- LaAl<sub>2</sub>Pb<sub>2</sub> intermetallic (P-3m1), (10-11) face, 10.9 Å slab: GGA-PBE mean distance to the nearest neighbour 2.946 Å, distance between the film's outermost nuclei 9.027 Å, shortest distance between two atoms 2.864 Å
- rhombohedral BiAlO<sub>3</sub>: SCAN calculated band gap 3.12 eV